Calculated properties

amorphous GeSe, reaction Ge-Ge + HF → Ge-F + H-Ge of one molecule with one Ge-Ge bond, at one 2.62 Å bond picked for a low transition state, with the attacked Ge bonded to 2 Se and 2 Ge, and the leaving Ge to 1 Se and 2 Ge at angles of 81° and 101° to the bond by PBE0-D3(BJ) on r2SCAN+rVV10 geometries (remark: barely checked against measurements; a learned potential made the glass; other bonds change too; probably about 0.2 eV too low, to judge by coupled cluster on molecules) => E_TS (vs. free gas + empty glass) 1.28 eV, activation energy E_a from the lowest-energy pre-reaction state at the bond 0.93 eV
thermal ALD of CoSi on Co/Si-terminated CoSi(100) from Co(iPr-amd)2, then SiCl4, then H2, doses: 10 Pa for 2 s then 100 Pa for 10 s then 100 Pa for 10 s, with 5 s purges, iPr-amd: N,N'-diisopropylacetamidinate by a mean-field microkinetic model on optB88-vdW//rev-vdW-DF2 (worse than guessing on published processes) (remark: this model missed its lab check; growth from the precursor alone may be false; the precursor already loosens a ligand as it lands; the model has no sink for the precursor's carbon, so any that stays limits growth; self-limited growth, with solid Si3N4 favoured) => net areal density of Co atoms added per cycle at 200 °C 0.50 atoms/nm², net areal density of Si atoms added per cycle at 200 °C 0.50 atoms/nm²
a single Al adatom at an A step (with a square microfacet), with Ag in every second site of its edge, of Al(111) by r2SCAN+rVV10 (remark: the adatom is metastable, as it's lower once it enters or rearranges the surface; the added element's arrangement is assumed) => distance to the nearest Al atom at the step's foot 2.68 angstrom, absolute value of the Hirshfeld magnetic moment at the step's foot 0.00 μ_B
monoclinic HfO2, Sc–H defect pair (Sc_Hf–H_i), q = 0 by r2SCAN => Q_O (Bader, single atom at r = 2.9 Å from the defect centre) -1.35 e, q_Bader(O) at 3.1 Å from the defect centre (mean of 2 atoms, lower-valued of 2 distinct sets there) -1.35 e, O QTAIM charge (single atom, 3.1 Å from the defect centre, higher-valued of 2 site types there) -1.30 e, mean Bader charge on 2 Hf atoms at 3.3 Å from the defect centre 2.65 e, Q_O (Bader, single atom at r = 3.5 Å from the defect centre) -1.36 e, Q_O (Bader, single atom at r = 3.7 Å from the defect centre) -1.36 e
bare W(110), surface W atom (bonded to 10 W, and to C and Al of the adsorbate; 0.1 Å above the adsorbate-free surface's top heavy atom) beside intact adsorbed AlMe2(OiPr), coverage 0.88 per nm² by r2SCAN on r2SCAN+rVV10 geometries (remark: at best metastable, as a reacted form is lower) => net Bader charge of the tungsten atom in the ground state 0.11 e, atoms-in-molecules (AIM) charge on W with the core vacancy present and its charge counted -0.50 e
fluorinated w-ZnO(10-10) (11.9 F/nm²), ligand transfer F* + Htfac → tfac* + HF (tfac = trifluoroacetylacetonate), which hands tfac to a top Zn atom (originally bonded to 4 F and 1 O), surface unit cell of 1.34 nm² by r2SCAN+rVV10 (remark: this method missed its lab check on barriers; a higher saddle may lie on the way; the barrier may be largely the molecule's release from another site; the surface is metastable, as it has a lower form) => intrinsic barrier from the adsorbed state 0.49 eV, TS energy relative to separated reactants -0.63 eV, reverse activation energy from the adsorbed products 0.22 eV, overall barrier including desorption (largest rise from any state to a later one) 0.72 eV
wurtzite AlN (space group P63mc), N self-interstitial (N_i), spin-polarized, total moment 0 μB at charge state +3 and 1 μB at charge state +2 by DD-r2SCAN (remark: such values missed their lab check) => ΔE_rel at q = +3, initial geometry q = +2 1.18 eV, Huang-Rhys parameter for charge state +3, from the relaxed geometry of charge state +2 15, accepting-mode phonon energy ħΩ for charge state +3, along the +3/+2 configuration coordinate 76 meV, ΔE_rel at q = +2, initial geometry q = +3 1.79 eV, Huang-Rhys parameter for charge state +2, from the relaxed geometry of charge state +3 19, accepting-mode phonon energy ħΩ for charge state +2, along the +3/+2 configuration coordinate 91 meV
(100)-oriented Si0.5Ge0.5 with a bare surface (tilted dimers, p(2×2) superstructure), C atom (bonded to 3 H and C) of intact adsorbed EtSH, coverage 0.82 × 10¹⁴ cm⁻² by HSE06 ΔSCF on r2SCAN+rVV10 geometries (remark: its lab check passed, but had no case like this; one random arrangement of the alloy) => C 1s core-level binding energy (CLBE, from the surface's pre-adsorption vacuum level, aligned to one measured peak) 290.41 eV
gaseous Mo(CO)5(PH3), name: pentacarbonyl(phosphine)molybdenum by G0W0@ωB97X-D3(BJ)//ωB97X-D3(BJ) (remark: not checked against measurements) => binding energy of the occupied level numbered 13 from the HOMO, degenerate sets counted once 34.4 eV
a-Ga2O3, O atom (bonded to 3 Ga at 1.83 to 1.98 Å), pristine, quenched model 6 by HSE06 on r2SCAN geometries (remark: such values missed their lab check; a learned potential made the glass) => nuclear quadrupole coupling constant C_Q of ¹⁷O 5.99 MHz
CH3CHOH on Rh(111) with 1.3 hfac nm⁻² preadsorbed, 1.57 nm² cell, hfac: hexafluoroacetylacetonate by RPBE//rev-vdW-DF2 (remark: the same calculation in rev-vdW-DF2 missed its lab check on clean surfaces) => formation energy referenced to gas-phase CH4, H2O and H2 2.31 eV
a-SiO2 with Si-CH3 species at an areal density of 4.1 nm⁻², etch step (*O)2Si(CH3)2 + H2O(g) → (*O)2Si(CH3)(OH) + CH4(g) (H2O replacing CH3), fourfold-coordinated Si, initially 1.64/1.65 Å from its O neighbors and 1.84/1.85 Å from its C neighbors, 1.85 Å bond dissociates, 1.45 nm² simulation cell by transition-state theory on rev-vdW-DF2//r2SCAN+rVV10 (remark: r2SCAN+rVV10 missed its lab check on barriers; may include the release of crowding strain; one patch of a glass that a learned potential made; one site of one small amorphous model) => log10 of the rate constant in s⁻¹ for reaction from the adsorbed state at 25 °C -24.0, log10 of the rate constant in s⁻¹ for reaction from the adsorbed state at 250 °C -9.0, log10 of the rate constant in s⁻¹ for reaction from the adsorbed state at 600 °C -1.0